HfPt$_6$Zn (P4/mmm)
functional: r2SCAN meta-GGA
computed band gap: 0.00 eV

C$_{18}$H$_{34}$B$_2$FeN$_2$ (P$\bar{1}$)
functional: r2SCAN+rVV10
computed band gap: 3.10 eV

Sr4Ru3O10 (I4/mmm)
functional: HSE06 hybrid DFT
computed band gap: 0.00 eV

Ca3SnI2 (Immm)
functional: HSE06 hybrid DFT
computed band gap: 0.53 eV